First-principles data

3C-SiC (F-43m), Te migration by the vacancy mechanism, path: the lowest for long-range travel, on Si's site, paired with a vacancy of Si, charge 0 by HSE06 (remark: depends on the cell's size; not checked against measurements) => lowest principal value of the migration dipole tensor, P_saddle − ⟨P_ground⟩ with the ground state averaged over its orientations (positive when it dilates the lattice) 4.3 eV, middle eigenvalue of ΔP = P_saddle − ⟨P_ground state⟩, with ⟨ ⟩ the average over orientations (positive for lattice expansion) 19.0 eV, ΔP_max, largest principal elastic dipole of the transition state after subtracting the orientation-averaged ground-state dipole (positive for dilatation of the crystal) 30.4 eV